FeCoP2 (space group #26) was studied in r²SCAN, where its volume equals 11.3 Å³/atom.
Within r2SCAN+rVV10, Bi2Se3 (space group #185) is found to have a net magnetic moment μ of 0.00 μB per atom.
Within r²SCAN, Ag7O8 (space group #225) is found to have a net magnetic moment μ of 0.00 μB per atom.
Within r2SCAN+rVV10, 3R-MoS2 (space group #160) is found to have a calculated monolayer Eg,dir − Eg of 0.06 eV, a monolayer ionization potential of 6.15 eV, a vacuum-level shift from one side of a freestanding layer to the other of 0.00 eV, a calculated Eg(monolayer) − Eg(bulk) of 0.72 eV and a net sheet magnetisation of a free-standing layer of 0 μB per nm².
Within r2SCAN+rVV10, Pb7S2Br10 (space group #6) is found to have a formation energy of -0.96 eV/atom.
Within LDA linear response, YFe2Br (space group #164) (transition: Curie) is found to have a θCW (linear response) of 914 K and a spin-wave bandwidth (linear response) of 521 meV.
Within r²SCAN, HfOsGa2 (space group #63) is found to have a net magnetic moment μ of 0.00 μB per atom.
Rb2KFeF6 (space group #225) was studied in GGA-PBE, where its theoretical density equals 3.42 g cm⁻³, its decomposition energy (negative if stable) equals -8 meV per atom and its crystal binding energy relative to isolated atoms equals 4.04 eV/atom.
Within r²SCAN, LuTaN2 (space group R3m) is found to have a formation energy of -1.60 eV/atom.
Within r²SCAN, Ti2VAs2 (space group I4/mmm) is found to have a volume of 15.8 Å³/atom.
Bi2O2S (space group #58) was studied in HSE, where its calculated direct band gap equals 2.04 eV and its calculated band gap with SOC equals 1.26 eV.
Within r²SCAN, KGaH2 (space group #63) is found to have a theoretical density of 2.56 g cm⁻³, a decomposition energy (negative if stable) of -49 meV per atom and a crystal binding energy relative to isolated atoms of 2.40 eV/atom.